Computed values

With PBEsol on HSE06 geometries, we obtain for Pt on Ga's site in zinc-blende GaAs [F-43m] (charge -2, spin 1/2, about Cs symmetry, nucleus: As with 1 Pt at 2.42 Å and 3 Ga at 2.43 to 2.44 Å, 2.42 Å from the atom with the most spin) (remark: the isotropic part lacks core polarization; in a test radical the isotropic part was over 25% off the all-electron value) an isotropic part of the ⁷⁵As hyperfine interaction of 354 MHz and an axial component T of the As-75 hyperfine tensor (A∥ = a_iso + 2T) of 44.7 MHz.